RuI3 in P63/mcm, Fe substituting for Ru, 1 in 6; r2SCAN (remark: doubtful: it includes the strain energy of another functional's geometry); substitution energy: -0.75 eV
trigonal Nb2MoSe2Te4 in No. 156, S_Se defect (site 1 of 2), 1 in 8; r2SCAN (remark: doubtful: it includes the strain energy of another functional's geometry); substitution energy: -0.12 eV
tetragonal Ir4CuAl5 in No. 123, Fe_Cu defect, 1 in 4; PBEsol (remark: doubtful); substitution energy: -0.44 eV
L12 Pt3Sn in Pm-3m, Al substituting for Sn, 1 in 8; PET-OMat-S (machine-learned potential); substitution energy: -1.29 eV
Chevrel-phase SrMo6Se8, Cl_Se defect (3-fold site), 1 in 16; PBEsol; substitution energy: -0.69 eV
TaOCl2Br in C2/m, Se substituting for Cl (2-fold site), 1 in 12; optPBE-vdW; substitution energy: 2.50 eV
Ra2CdBi2 in C2/c, Zn substituting for Cd, 1 in 6; PBEsol; substitution energy: 0.12 eV
tetragonal ordered Mg0.125Cd0.125Hg0.75S in No. 111, Se_S defect (next to 1 Cd and 3 Hg), 1 in 16; PBEsol; substitution energy: 0.07 eV